Calculated properties

Task: estimate the rev-vdW-DF2 result for the band of the bend of SiH bonded to three Ir (the lower in wavenumber of 2 such; one mode per cell) at the reacting site after the step SiH3* → SiH2* + H* (earlier: SiH4 dissociates at its bond to H) on bare Ir(111) (1.0 nm² cell) (remark: such values missed their lab check in r2SCAN+rVV10; one H had left the Si atom beforehand, which the equation doesn't show; the product may have lower forms).
Answer: harmonic wavenumber 515 cm-1

Task: estimate the DD-PBE0 on HSE06 geometries result for a substitutional Hg impurity at the Ga site (HgGa) in GaN (charge 0, spin 1/2, about Cs symmetry, nucleus: Ga with 4 N at 1.92 to 1.95 Å, 4.79 Å from the atom with the most spin, mean of 2 alike).
Answer: quadrupole coupling eQVzz/h of ⁶⁹Ga -8.05 MHz and net spin on the atom (in its Voronoi cell) 0.001 electrons

Q: What does RPBE//r²SCAN+rVV10 give for the ligand transfer F* + AlCl(CH3)2 → Cl* + AlF(CH3)2, which hands Cl to the added Zn atom (originally bonded to 5 F) on ZnF2(110) with one added ZnF2 unit (1.65 nm² cell) (remark: not checked against measurements)?
A: The adsorption energy before reaction (negative if bound) is -1.27 eV, the reaction energy (from the separated reactants to the adsorbed products, before desorption) is -1.64 eV and the reaction energy (from the separated reactants to the separated products, in the surface's lowest form found) is -0.54 eV.

Task: estimate the HSE06 ΔSCF on r²SCAN+rVV10 geometries result for a C atom (in C2H6Al; bonded to 3 H and Al, and to Zn of the surface) of reacted AlMe2Cl (split into C2H6Al (on F, O and Zn) and Cl (on Zn)) on fluorinated ZnO(10-10) surface of wurtzite, 11.9 F per nm² (coverage 0.75 per nm²) (remark: its lab check passed, but had no case like this; the surface is metastable, as it has a lower form; other products may be lower).
Answer: core-level C 1s binding energy (from the vacuum level of the adsorbate-free surface, calibrated to one measured line) 290.31 eV

Q: What does optB88-vdW//rev-vdW-DF2 give for the reaction Ru(Me-amd)2(CO)2* → Ru(Me-amd)2(CO)* + CO* on Al-terminated RuAl(100) precovered with 4.3 C2H5 per nm² (1.61 nm² cell, Me-amd: N,N'-dimethylacetamidinate) (remark: the same calculation in rev-vdW-DF2 missed its lab check on clean surfaces' barriers)?
A: The activation barrier from the adsorbed reactant is 2.07 eV and the energy of the transition state relative to the gas-phase reactant is 0.79 eV.

Q: What does r²SCAN+rVV10//rev-vdW-DF2 give for scission of surface-bound SiI$_3$N(CH$_3$)$_2$ into surface-bound N(CH$_3$)$_2$ and SiI$_3$ on the Si/Ti termination of Ti$_5$Si$_3$(0001) (remark: not checked against measurements; run without spin, with rev-vdW-DF2's change with spin added; the program warned about an electronic state)?
A: The reaction energy (each species adsorbed separately) is -2.79 eV.

Task: estimate the DD-PBE0 on HSE06 geometries result for a Si-on-C antisite defect neighboring a substitutional N impurity at the C site (SiC–NC) in 4H-SiC (P6$_3$mc, no. 186) (4H polytype, charge 0, spin 1/2, on the hexagonal site of C and the quasi-cubic site of C, about Cs symmetry, nucleus: Si with 4 C at 1.88 Å, 4.92 Å from the atom with the most spin) (remark: this charge is never the stable one; the isotropic part lacks core polarization).
Answer: isotropic ²⁹Si hyperfine coupling a -37.2 MHz and axial ²⁹Si hyperfine coupling b (A∥ = a + 2b) -0.02 MHz

Q: What does B3LYP-D4/C-PCM give for the intermediate in the aqueous cleavage of the Si-O bond of Si(OH)3-OAs(OH)2 (a cluster model of arsenic-doped oxide) by H3PO4 with H3O⁺ (3 further explicit waters, etchant at 1 mol/L, its parts already together, associative path; at this point: adduct)?
A: The Si-O distance (bond to the leaving group) is 1.638 Å.

Task: estimate the r²SCAN on PBEsol geometries result for substitutional Bi on the Pt site at the 1/2⟨110⟩ 60° dislocation in Pt (Fm-3m, no. 225) (Burgers vector 1/2⟨110⟩, line along ⟨110⟩, glide plane (111), one defect per 8.3 Å of line) (remark: this method missed its lab check in other metals).
Answer: binding energy to the dislocation (positive if they attract) 1.10 eV

Q: What does HSE06 give for a substitutional Fe impurity at the Si site (FeSi) in beta-Si$_3$N$_4$ (P6$_3$/m, no. 176) (in its lowest form at each charge) (remark: the spin is unsure; the supercell may bias an open shell's anisotropy; not checked against measurements)?
A: The slope of the formation energy with tensile biaxial strain in the (001) plane (charge 0) is -218 meV/%, the slope of the formation energy with tensile strain under uniaxial stress along [100] (charge 0, minimum over orientations) is -92 meV/% and the slope of the formation energy with tensile strain under uniaxial stress along [100] (charge 0, maximum over orientations) is -31 meV/%.

Task: estimate the r²SCAN on r²SCAN+rVV10 geometries result for intact adsorbed C2H4 on clean p(2×2)-reconstructed Si$_{0.5}$Ge$_{0.5}$(100) surface with asymmetric dimers (coverage 0.82 per nm²) (remark: one random arrangement of the alloy).
Answer: shift of the vacuum level by the adsorbate (relative to the adsorbate-free surface) -0.33 eV

Task: estimate the harmonic transition-state theory on optB88-vdW//rev-vdW-DF2 result for the reaction cyclo[C(CH2)CCHCHCH]* → cyclo[C(CH)CCHCHCH]* + H* on Si-terminated PtSi(011) (axes b < a < c) precovered with 15.8 Si per nm² (1.58 nm² cell) (remark: the same calculation in rev-vdW-DF2 missed its lab check on clean surfaces' barriers; the surface itself rearranges; the layer rearranges into a lower form than its reference; an adsorbed state may be short-lived; the layer rearranges into a higher form than its reference, and a lower one may exist; the search may have missed a lower arrangement of the layer).
Answer: log10 of the backward rate constant in s⁻¹ (300 °C, per site at unit coverages) 3.8

Q: What does DD-RSH-CAM give for Rh on Al's site in Ga7AlAs8 (F-43m) (an ordered alloy) (remark: a lower state may be missing; a charge may not be stable; unreliable, as a larger cell changes the relaxation energy greatly)?
A: The relaxation energy (electron capture at charge +1) is 0.19 eV and the mean phonon energy (electron capture at charge +1) is 19 meV.

Q: What does optB88-vdW//rev-vdW-DF2 give for the reaction Al(Me-amd)(CH3)2* → Al(Me-amd)(CH3)* + CH3* on Al-terminated Ni2Al3(10-11) (Me-amd: N,N'-dimethylacetamidinate) (remark: this method puts whole depositions too far uphill)?
A: The reaction energy (each species adsorbed separately) is -0.69 eV.

Task: estimate the rev-vdW-DF2 result for the reaction Rh(EtCp)(chd)* → Rh(cyclo[CH2CHCHCHCHCH])(EtCp)* + H* on Rh(111) precovered with 7.6 O per nm² (1.57 nm² cell, chd: 1,3-cyclohexadiene) (remark: this method missed its lab check on clean surfaces' barriers; the layer has a lower arrangement that the search missed; counts from the reactant's rearranged layer; the top may be too high, as its layer is in a higher form than the reactant's; the search may have missed a lower arrangement of the layer; any barrier to entering the layer is left out).
Answer: energy of the transition state relative to the gas-phase reactant -0.95 eV

Q: What does HSE06 give for a substitutional Cr impurity at the Al site (CrAl) in AlN (charge +2, spin 1/2, about Cs symmetry, nucleus: Al with 4 N at 1.86 to 1.99 Å, 3.11 Å from the atom with the most spin, mean of 4 alike) (remark: the isotropic part lacks core polarization)?
A: The principal ²⁷Al hyperfine value (smallest in size) is 11.3 MHz, the principal ²⁷Al hyperfine value (middle in size) is 11.6 MHz and the principal ²⁷Al hyperfine value (largest in size) is 15.6 MHz.

Task: estimate the PBEsol ΔSCF on HSE06+D3(BJ) geometries result for a Mo atom (bonded to 5 S at 2.35 to 2.40 Å; 2.4 Å from the defect's centre; 3.0 Å into the monolayer MoS2 from the other interface) at an S vacancy (charge -1; spin moment 1 μB; 1.5 Å into the monolayer MoS2 from the interface) in a stack of single-layer MoS$_2$ with an amorphous HfO$_2$ overlayer (remark: atoms' shifts narrowly missed their lab check; one small model of the interface).
Answer: initial-state part of the Mo 3d shift (relative to the mean line inside the monolayer MoS2 without the defect) -0.74 eV and final-state (screening) part of the Mo 3d shift (relative to the mean line inside the monolayer MoS2 without the defect) -0.08 eV

Task: estimate the r2SCAN result for an H atom (neighbours Ga at 1.54 Å (which has 3 O), Ga at 1.93 Å (4 O); nearest O at 2.38 and 2.50 Å) at an O vacancy with one H 2.9 Å away (charge 0; as H on metal; the missing O was bonded to 3 Ga; the metals nearest to the vacant site are Ga at 1.4 Å, Ga at 1.8 Å, Ga at 2.6 Å, Ga at 3.4 Å and Ga at 3.5 Å) in am-Ga$_2$O$_3$ (remark: not checked against measurements; a learned potential made the glass; this form is never the stable one in HSE06).
Answer: isotropic ¹H hyperfine coupling 2.8 MHz, principal ¹H hyperfine value (smallest in size) 1.2 MHz, principal ¹H hyperfine value (middle in size) 1.6 MHz and principal ¹H hyperfine value (largest in size) 5.5 MHz

Q: What does HSE06 give for a Si vacancy near the SiO$_2$/4H-SiC(11-20) interface (0.7 Å into the 4H-SiC from interface 1, at a site bonded to 3 C + 1 O) (remark: one site in one model; the defect moves or rebonds away from this site; includes a wider rearrangement of the stack; this method missed its lab check)?
A: The effective correlation energy U (charge +1) is 1.65 eV.

Q: What does optB88-vdW//rev-vdW-DF2 give for the elementary step AlH(CH$_3$)$_2$* → Al(CH$_3$)$_2$* + H* on the Al/Sc-terminated Al$_3$Sc(111) surface precovered by 2.5 Me-amd nm⁻² (2.03 nm² cell, Me-amd: N,N'-dimethylacetamidinate) (remark: the same calculation in rev-vdW-DF2 missed its lab check on clean surfaces' barriers)?
A: The activation barrier from the adsorbed reactant is 0.08 eV, the reverse activation barrier from the separately adsorbed products is 0.31 eV and the energy of the transition state relative to the gas-phase reactant is -1.61 eV.

Q: What does rev-vdW-DF2 give for the bond scission N$_2$H$_4$(a) → NH$_2$NH(a) + H(a) on Ru(10-15) with an ethylbenzene adlayer of 1.8 molecules/nm² (1.69 nm² cell, PhEt: ethylbenzene)?
A: The N-H distance in the transition state (breaking bond) is 1.49 Å, the magnitude of the transition state's imaginary frequency (rigid slab) is 1178 cm-1, the net Bader charge on the adsorbate in the transition state is -0.20 e and the zero-point correction to the forward barrier is -0.24 eV.

Task: estimate the r²SCAN molecular dynamics result for one impact of a neutral 5 eV H atom on reconstructed F-terminated a-Al$_2$O$_3$ surface (incident along the normal, on a line that passes 1.32 Å from F 0.7 Å above the top and 1.45 Å from Al 0.5 Å below the top, slab at 0 K, depths below the host's highest atom, negative above it) (remark: one trajectory, not a mean; a learned potential made the glass).
Answer: kinetic energy of the slab (at 13.6 fs) 0.10 eV, kinetic energy of the slab (at 14.8 fs) 0.16 eV, kinetic energy of the slab (at 19.1 fs) 0.36 eV, kinetic energy of the slab (at 23.7 fs) 0.28 eV, kinetic energy of the slab (at 32.5 fs) 0.48 eV and kinetic energy of the slab (at 37.2 fs) 0.35 eV

Task: estimate the LAK on r²SCAN geometries result for a Zn atom (bonded to 4 O; 3.38 Å from the defect) at an O vacancy holding two H (charge +2; as one H on metal and a hydroxyl; the missing O was bonded to 4 Zn; nearest metals Zn at 1.9 Å, Zn at 1.9 Å, Zn at 2.1 Å, Zn at 3.2 Å and Zn at 3.4 Å) in a-In-Zn-O (cation ratio In:Zn = 1:3) (remark: such values missed their lab check; a learned potential made the glass).
Answer: quadrupole coupling C_Q of ⁶⁷Zn -15.1 MHz

Task: estimate the ωB97M-V//r²SCAN+rVV10 result for the reaction Cu* + Cl* + CNCH3(g) → Cu vacancy + CuCl(CNCH3)(g) at a top Cu atom (originally bonded to 3 Cl) on CuCl (110) surface (1.60 nm² cell) (remark: not checked against measurements; the whole slab distorted, so it may not be the real surface).
Answer: overall reaction energy per atom removed 0.62 eV

Task: estimate the HSE06 + transition-state theory with r²SCAN prefactors result for O-vacancy defect in a-In-Ga-Zn-O of metal composition In:Ga:Zn = 2:1:2 (atomic) (remark: a learned potential made the glass; not checked against measurements).
Answer: standard deviation over samples of the activation energy of the defect's diffusivity (charge +2, 100 to 400 °C) 0.10 eV

Q: What does HSE06 on r²SCAN geometries give for an O atom (bonded to 2 Ga and 1 Zn at 1.80 to 2.14 Å) in amorphous phase of In-Ga-Zn-O with 1:4:1 cation stoichiometry (defect-free, quenched sample 6) (remark: such values missed their lab check; a learned potential made the glass)?
A: The quadrupole coupling C_Q of ¹⁷O is -4.88 MHz.

Task: estimate the rev-vdW-DF2 result for the band of the C-C stretch of CH3 bonded to C (mixed with the C-C stretch of CH2 bonded to C and Si; one mode per cell) at the reacting site after the step O-H* + Si(nPr)(OMe)3 → O-Si(nPr)(OMe)2* + MeOH on α-cristobalite SiO2(101) with 4.9 single silanols per nm² (1.6 nm² cell) (remark: such values missed their lab check in r2SCAN+rVV10; the product may have lower forms).
Answer: harmonic wavenumber 1052 cm-1

Q: What does r2SCAN give for a Fe interstitial defect (Fe$_\text{i}$) in CuAu-ordered GaAlAs$_2$ (an ordered alloy) (remark: a lower state may be missing)?
A: The unpaired electrons (charge +2) is 4, the unpaired electrons (charge +1) is 3, the unpaired electrons (charge 0) is 2, the local moment on the Fe atom (charge +2, in its PAW sphere) is 3.13 μB, the local moment on the Fe atom (charge +1, in its PAW sphere) is 2.77 μB and the local moment on the Fe atom (charge 0, in its PAW sphere) is 2.20 μB.

Q: What does r2SCAN give for an isolated [110] nanowire with a diameter of 0.56 nm, made of Al$_3$Zr (I4/mmm, no. 139) (D023 structure, 8 atoms per repeat, as Al6Zr2) (remark: partly reconstructed from the ideal cut; magnetic here, unlike the bulk, perhaps spuriously)?
A: The mean change in bond length on relaxing from the ideal cut is -1.2 % and the largest distance between nuclei across the wire is 3.9 Å.

Task: estimate the HSE06 result for a substitutional Ta impurity at the Hf site neighboring a substitutional Al impurity at the Hf site (TaHf–AlHf) in ferroelectric orthorhombic HfO$_2$ (charge -1, spin 1/2, about C1 symmetry, nucleus: Ta with 7 O at 1.97 to 2.33 Å, part of the defect and with the most spin) (remark: transition-metal guests' couplings missed their lab check; much of the isotropic part may be the PAW potential's error; the PAW potential made test molecules' isotropic parts too large; the electron may be partly the host's own; the orbital term is left out, and may be large; the isotropic part lacks core polarization; in a test radical the isotropic part was over 25% off the all-electron value).
Answer: principal ¹⁸¹Ta hyperfine value (smallest in size) -394 MHz, principal ¹⁸¹Ta hyperfine value (middle in size) -429 MHz and principal ¹⁸¹Ta hyperfine value (largest in size) -646 MHz

Task: estimate the r²SCAN ΔSCF result for a substitutional Zn impurity at the In site neighboring a substitutional Al impurity at the In site (ZnIn–AlIn) in cubic In$_2$O$_3$ (charge -1, on the In site with 6 O at 2.18 Å and the In site with 6 O at 2.13 to 2.23 Å, atom: O with 1 Al at 1.92 Å, 2 In at 2.12 to 2.19 Å and 1 Zn at 2.35 Å, 1.9 Å from the defect) (remark: such values missed their lab check).
Answer: core-level O 1s binding-energy shift (relative to the perfect crystal) -0.85 eV, initial-state part of the O 1s shift (relative to the perfect crystal) -1.00 eV and final-state (screening) part of the O 1s shift (relative to the perfect crystal) 0.15 eV

Q: What does LAK on r²SCAN+rVV10 geometries give for γ-InSe in space group R3m with Zn on 2% of its In sites, N(Zn) = 3.4×10²⁰ cm⁻³ (bulk layered crystal, periodic array of neutral dopants, site beside 3 Se and 1 In (in its layer's lower half, along z), at the undoped r2SCAN+rVV10 lattice, site symmetry 3m, no spin-orbit coupling) (remark: not checked against measurements; another form is close in energy, and other methods may prefer it)?
A: The Fermi level below the valence band edge is 0.215 eV and the Fermi level below the conduction band edge is 1.334 eV.